We ran PBEsol on La4NiPt3Zn2 in Cm and found that its mean Ni–neighbor distance (10 nearest neighbors) is 2.902 Å and its mean Pt–neighbor distance (10 nearest neighbors) is 2.942 Å.
When Re4CoNiSn6 in Immm is calculated with r2SCAN, the mean Ni–neighbor distance (10 nearest neighbors) is 2.716 Å.
When Ca4NiPt3Ga2 in Cm is calculated with r2SCAN, the mean Ni–neighbor distance (10 nearest neighbors) is 2.864 Å and the mean Pt–neighbor distance (10 nearest neighbors) is 2.898 Å.